TiZrSb in I4/mmm, no spin by r2SCAN -> density 7.01 g/cm³, states at Fermi level 0.562 per eV per atom
L21 FeRu2Si by r2SCAN -> density 9.38 g/cm³, energy above competing phases -75 meV/atom, cohesive energy 5.94 eV/atom, states at Fermi level 0.51 per eV per atom
CdKAs in P4/nmm by r2SCAN+rVV10 -> density 4.65 g/cm³, energy above competing phases -116 meV/atom, cohesive energy 2.33 eV/atom
Ni2Sr3O5 in Immm by r2SCAN+U -> density 5.64 g/cm³, energy above competing phases 96 meV/atom
MnSrN2 in P21/c by r2SCAN -> density 4.91 g/cm³, energy above competing phases 31 meV/atom, cohesive energy 4.46 eV/atom
GaCo5Mn6 in Cmmm by r2SCAN -> density 7.82 g/cm³, energy above competing phases 26 meV/atom, cohesive energy 4.01 eV/atom, states at Fermi level 0.39 per eV per atom
Mo2WTi3B4 in Amm2 by r2SCAN -> density 8.22 g/cm³, energy above competing phases 9 meV/atom, cohesive energy 6.52 eV/atom, states at Fermi level 0.26 per eV per atom
ordered Zr0.25Ti0.75N in Cmmm by r2SCAN -> density 5.94 g/cm³, energy above competing phases 53 meV/atom, cohesive energy 6.75 eV/atom, states at Fermi level 0.42 per eV per atom